CCH2CHC adsorbed on Ru(0001) by r²SCAN+rVV10//rev-vdW-DF2 (remark: the same calculation in rev-vdW-DF2 missed its lab check) => energy of formation from CH$_4$(g) and H$_2$(g) 3.55 eV
TiSi$_2$ in Fddd, #70, zinc diffusion via vacancies, Si-site substitutional–vacancy pair, vacancy also on the Si site, a shortest and c longest axis by r2SCAN (remark: this method missed its lab check) => extrinsic diffusion activation energy (fixed vacancy concentration) 0.66 eV
α-cristobalite SiO2(101) with 4.9 single silanols per nm², reaction O-H* + Si(nPr)Cl3 → O-Si(nPr)Cl2* + HCl (first ligand exchange), 1.63 nm² cell by transition-state theory on ωB97M-V//r²SCAN+rVV10 (remark: r2SCAN+rVV10 missed its lab check on barriers; a higher saddle may lie on the way) => log10 of the surface reaction rate constant in s⁻¹, starting from the adsorbed state, at 300 °C 3.9, log10 of the surface reaction rate constant in s⁻¹, starting from the adsorbed state, at 400 °C 5.0
amorphous HfO$_2$ surface with an OH density of 6.7 nm⁻², MoO2Cl2 adsorbed on a full inhibitor layer of trimethoxy(propyl)silane (bound by Si(nPr)(OMe)3 + H* → SiC5H13O2* + CH4O; 2.5 per nm²), 1.19 nm² of surface per supercell by transition-state theory on optB88-vdW//r²SCAN+rVV10 (remark: not checked against measurements; one patch of a glass that a learned potential made; with estimated vibrations) => log10(k$_{des}$/s⁻¹) for molecular desorption at 250 °C 12.8